Simulation summary

Q: What does DFT (PBEsol) give for shandite-type Pd<sub>3</sub>Pb<sub>2</sub>Se<sub>2</sub>?
A: The atomic volume is 20.9 Å3/atom.

Task: estimate the r2SCAN meta-GGA result for MoNbSi<sub>2</sub> (R-3m).
Answer: volumetric mass density 6.279 g/cc, mean distance to the closest neighbouring atom 2.514 Å, a 3.614 Å, c 17.19 Å and ⟨d⟩ from the Mo site to its 6 NNs 2.496 Å

Q: What does r2SCAN meta-GGA give for zinc-blende BeS (F-43m) (under uniaxial strain of -2% in the [001] direction)?
A: The total (electronic + ionic) dielectric constant is 7.0.

Q: What does PBE+D3(BJ) give for ordered WS<sub>0.5</sub>Se<sub>1.5</sub> (P3m1)?
A: The formation energy from the elements is -0.65 eV/atom.